Simulation summary

PBEsol+DMFT at 600 K predicts that Ba3Mn2RuO9 in R3m has a magnetic-ion share of the DMFT DOS at the gap edge where that share is smaller (0 if gapless or if a wide band sets the gap) of 60 %. PBEsol+DMFT at 600 K with a fixed double counting gives Ti6Ga2C in P-3m1 (double counting: fixed, bands: pbesol, kelvin: 600) a magnetic-ion share of the DMFT DOS at the gap edge where that share is smaller (0 if gapless or if a wide band sets the gap) of 0.00 %.